Calculations on HfNCl₃ adsorbed on the Hf/N-terminated HfN(100) surface with rev-vdW-DF2 yield a d_min(Hf–N), adsorbate Hf to surface N of 2.14 Å, a shortest Hf-Hf bond length at the adsorbate/surface interface of 3.00 Å, a d_min(Cl–Hf), adsorbate Cl to surface Hf of 2.59 Å, a d_min(N–Hf), adsorbate N to surface Hf of 1.97 Å, a longest hafnium-chlorine bond length in the adsorbate of 2.71 Å and a hafnium–nitrogen bond length in the adsorbate of 1.90 Å.

With vdW-DF2, we obtain for Hf(OtBu)4 adsorbed on bare TiN(100) (coverage 0.56 per nm², intact) a d_min(Hf_ads-N_surf) of 2.03 Å.